DFT results

With HSE06 on r2SCAN geometries, we obtain for an O atom (bonded to 1 Ga and 2 Zn; to 1 In, 1 Ga and 2 Zn without the defect; 2.46 Å from the defect) at an O vacancy (charge +2; the missing O was bonded to 1 Ga and 2 Zn; nearest metals Zn at 2.2 Å, Zn at 2.4 Å, Ga at 2.5 Å, Ga at 2.7 Å and Ga at 2.7 Å) in a-InGaZnO4 cooled at a rate of 270 × 10¹² K/s (remark: such values missed their lab check; a learned potential made the glass; includes a lasting rearrangement of the glass) a ¹⁷O quadrupolar coupling constant C_Q of 5.42 MHz.